| Compound | Case | Method | Result |
|---|---|---|---|
| otherwise clean Si(111)-(2×2) with adatoms | reaction H* + H* → H2(g) (recombinative desorption) at an adatom and the nearest rest atom (Si-H and Ge-H), cell cross-section 1.54 nm² parallel to the surface | r2SCAN+rVV10 | d(H–H) at the TS (bond formed) 0.98 Å; transition-state interatomic distance of the Si–H bond broken in the reaction 1.80 Å; transition-state interatomic distance of the Ge–H bond broken in the reaction 1.88 Å; lower bound on the imaginary frequency of the transition state 571 1/cm |
| H-covered Si(001)-2×1, calculated in a cell of four dimers | reaction H* + H* → H2(g) (recombinative desorption) at neighbouring atoms of two dimers in one row (Si-H and Si-H), 1.18 nm² cell | r2SCAN+rVV10 | d(H–H) at the TS (bond formed) 0.80 Å; TS bond length of the shorter of the two Si–H bonds that are cleaved 2.26 Å; R(Si-H) in the transition-state geometry, longer of the two bonds broken 2.27 Å; lower bound on the imaginary frequency of the transition state 350 1/cm |